Simulation summary

Q: What does r2SCAN with HSE06 band edges give for a Ta interstitial in hexagonal perovskite Ba5Ta4O15 (growth conditions giving the lowest defect formation energy) (remark: further charges may be stable)?
A: The formation energy with Fermi level at valence band top (charge +5) is -16.23 eV, the formation energy with Fermi level at valence band top (charge +4) is -12.85 eV, the formation energy with Fermi level at valence band top (charge +3) is -9.61 eV and the formation energy with Fermi level at valence band top (charge +2) is -5.29 eV.